First-principles data

r²SCAN+SOC gives Sb2Se3 [Fdd2] (remark: The undoped crystal's own electrons and holes change the coefficient by 10 μV/K or more up to 10¹⁸ per cm³ at 300 K, up to 10¹⁹ at 600 K and up to 10²⁰ at 900 K, and the second set's often at heavier doping and lower temperature too. Those values, of which some even have their sign reversed, hang on the gap, and on giving electrons and holes the same relaxation time. r2SCAN usually makes a gap too narrow. HSE06 gives these bands a gap of 0.39 eV) an intrinsic carrier concentration at 300 K of 9.1e+16 per cm³, an intrinsic carrier concentration at 600 K of 2.7e+18 per cm³ and an intrinsic carrier concentration at 900 K of 1.5e+19 per cm³.
r²SCAN+SOC gives La4N2Te2Se [C2/m] (remark: The undoped crystal's own electrons and holes change the coefficient by 10 μV/K or more up to 10¹⁸ per cm³ at 900 K, and the second set's often at heavier doping and lower temperature too. Those values hang on the gap, and on giving electrons and holes the same relaxation time. r2SCAN usually makes a gap too narrow. HSE06 gives these bands a gap of 1.21 eV) an intrinsic carrier concentration at 600 K of 1.9e+16 per cm³ and an intrinsic carrier concentration at 900 K of 7.2e+17 per cm³.
r²SCAN+SOC predicts that Sr4Bi2O [I4mm] (remark: The undoped crystal's own electrons and holes change the coefficient by 10 μV/K or more up to 10¹⁸ per cm³ at 900 K, and the second set's often at heavier doping and lower temperature too. Those values hang on the gap, and on giving electrons and holes the same relaxation time. r2SCAN usually makes a gap too narrow. HSE06 gives these bands a gap of 0.88 eV) has an intrinsic carrier concentration at 600 K of 1.1e+16 per cm³ and an intrinsic carrier concentration at 900 K of 2.8e+17 per cm³.
r²SCAN+SOC predicts that Sc2Se2Te [Immm, #71] (remark: The undoped crystal's own electrons and holes change the coefficient by 10 μV/K or more up to 10¹⁸ per cm³ at 900 K, and the second set's often at heavier doping and lower temperature too. Those values hang on the gap, and on giving electrons and holes the same relaxation time. r2SCAN usually makes a gap too narrow. HSE06 gives these bands a gap of 1.16 eV) has an intrinsic carrier concentration at 600 K of 2.4e+16 per cm³ and an intrinsic carrier concentration at 900 K of 6.7e+17 per cm³.
HSE06+SOC gives Ba8Bi4H2O [I4/mmm] an intrinsic carrier concentration at 300 K of 4.7e+14 per cm³, an intrinsic carrier concentration at 600 K of 1.3e+17 per cm³ and an intrinsic carrier concentration at 900 K of 1.4e+18 per cm³.
r²SCAN+SOC gives PdSe2 [C2/c] (remark: The undoped crystal's own electrons and holes change the coefficient by 10 μV/K or more up to 10¹⁹ per cm³ at 300 K, up to 10²⁰ at 600 K and up to 10²¹ at 900 K, and the second set's often at heavier doping and lower temperature too. Those values, of which some even have their sign reversed, hang on the gap, and on giving electrons and holes the same relaxation time. r2SCAN usually makes a gap too narrow. HSE06 gives these bands a gap of 0.71 eV) an intrinsic carrier concentration at 300 K of 2.6e+18 per cm³, an intrinsic carrier concentration at 600 K of 3.5e+19 per cm³ and an intrinsic carrier concentration at 900 K of 1.1e+20 per cm³.
r²SCAN+SOC gives BiScTe3 [R3m] (remark: The undoped crystal's own electrons and holes change the coefficient by 10 μV/K or more up to 10¹⁹ per cm³ at 300 K, up to 10¹⁹ at 600 K and up to 10²⁰ at 900 K, and the second set's often at heavier doping and lower temperature too. Those values hang on the gap, and on giving electrons and holes the same relaxation time. r2SCAN usually makes a gap too narrow. HSE06 gives these bands a gap of 0.03 eV) an intrinsic carrier concentration at 300 K of 2.2e+18 per cm³, an intrinsic carrier concentration at 600 K of 1e+19 per cm³ and an intrinsic carrier concentration at 900 K of 2.6e+19 per cm³.
HSE06+SOC predicts that TlI-type SSn has an intrinsic carrier concentration at 300 K of 1.1e+14 per cm³, an intrinsic carrier concentration at 600 K of 7e+16 per cm³ and an intrinsic carrier concentration at 900 K of 8.5e+17 per cm³.
r²SCAN+SOC predicts that CuAuS4 [P2/c] (remark: The undoped crystal's own electrons and holes change the coefficient by 10 μV/K or more up to 10¹⁸ per cm³ at 300 K, up to 10¹⁹ at 600 K and up to 10²⁰ at 900 K, and the second set's often at heavier doping and lower temperature too. Those values, of which some even have their sign reversed, hang on the gap, and on giving electrons and holes the same relaxation time. r2SCAN usually makes a gap too narrow. HSE06 gives these bands a gap of 0.71 eV) has an intrinsic carrier concentration at 300 K of 3.7e+17 per cm³, an intrinsic carrier concentration at 600 K of 1e+19 per cm³ and an intrinsic carrier concentration at 900 K of 4.5e+19 per cm³.
HSE06+SOC predicts that BaMgSi [Pnma] has an intrinsic carrier concentration at 300 K of 2.1e+16 per cm³, an intrinsic carrier concentration at 600 K of 2.1e+18 per cm³ and an intrinsic carrier concentration at 900 K of 1.3e+19 per cm³.
r²SCAN+SOC gives S3Sb4 [R-3m, #166] (remark: The undoped crystal's own electrons and holes change the coefficient by 10 μV/K or more up to 10²⁰ per cm³ at 300 K, up to 10²¹ at 600 K and up to 10²¹ at 900 K, and the second set's often at heavier doping and lower temperature too. Those values, of which some even have their sign reversed, hang on the overlap, and on giving electrons and holes the same relaxation time. r2SCAN can close a real gap. HSE06 gives these bands no gap) an intrinsic carrier concentration at 300 K of 2.5e+20 per cm³, an intrinsic carrier concentration at 600 K of 2.6e+20 per cm³ and an intrinsic carrier concentration at 900 K of 2.9e+20 per cm³.
r²SCAN+SOC gives Cd2MgO3 [P-3m1, #164] (remark: The undoped crystal's own electrons and holes change the coefficient by 10 μV/K or more up to 10¹⁸ per cm³ at 900 K, and the second set's often at heavier doping and lower temperature too. Those values hang on the gap, and on giving electrons and holes the same relaxation time. r2SCAN usually makes a gap too narrow. HSE06 gives these bands a gap of 2.08 eV) an intrinsic carrier concentration at 900 K of 7.4e+16 per cm³.